Simulation summary

At the r2SCAN+rVV10 level, CdI₂-type ZnCl₂ on PtS₂ in antiparallel AbC AcB stacking (registry given bottom first, anions in caps, strained to a shared lattice constant a) (remark: not checked against measurements) shows an interlayer gap Δz between the interfacial atomic planes of 3.096 Å, an electrostatic potential step Δφ across the slab (vacuum above minus below) of 181.6 mV, an ω_LBM (rigid layers) of 31.3 cm^-1 and an interlayer electron transfer (bottom to top) of -4.90 ×10¹² cm⁻². According to optB86b-vdW, a bilayer of boron phosphide on MoSSe (S-Mo-Se from the bottom) in AbA Bc stacking (registry given bottom first, anions in caps, strained to a shared lattice constant a) (remark: not checked against measurements; sensitive to the choice of valence shells) has an interlayer gap Δz between the interfacial atomic planes of 3.349 Å. At the rev-vdW-DF2 level, a bilayer of H-WSeTe (Se-W-Te from the bottom) on H-WSeTe (Te-W-Se from the bottom) in AbA BaB stacking (anion positions in capital letters, lowest atomic plane first) (remark: not checked against measurements; sensitive to the choice of valence shells) shows an interlayer gap Δz between the interfacial atomic planes of 3.141 Å. At the rev-vdW-DF2 level, monolayer GaS on a polar monolayer of CuBiP2S6 (√3×√3 on 1×1 cells, rotated by 30°, the polar layer strained to fit, the polar layer's dipole towards GaS, which lies on its side with the Cu) (remark: not checked against measurements) shows an interlayer gap Δz between the interfacial atomic planes of 3.120 Å and an electrostatic potential step ΔV (upper minus lower vacuum) of 0.302 V.